Compound	System	Theory	Average length of the stretching bonds [Å]
alpha-cristobalite SiO2 (101) surface carrying 4.9 × 10¹⁴ single silanols/cm²	band of the O-H stretch of OH bonded to Si (2 modes per cell) at the reacting site before the step O-H* + Mo(NtBu)2(NMe2)2 → O-Mo(NtBu)2(NMe2)* + HNMe2, 1.6 nm² cell	rev-vdW-DF2	0.976